Simulation summary

compound; symmetry; theory; remark; result
Mo-Cu compound Mo₂Cu; I4/mmm, No. 139; PBEsol; without LO-TO splitting; ω_max(Γ) 232 cm^-1
Ni-Cu-Al compound NiCuAl₂; P4/mmm, No. 123; AM05; -; lowest zone-centre optic mode frequency (negative when imaginary) 84.74 cm^-1
Ba2MgCu; R3m; optB88-vdW; -; heat of formation -0.1 eV per atom
In5N2PSb2; Imm2; r2SCAN; -; "electronic density of states near the Fermi level (within about 0.4 eV) 0.123 states/eV per atom; ω_max(Γ) of the simulation cell 473.7 cm^-1"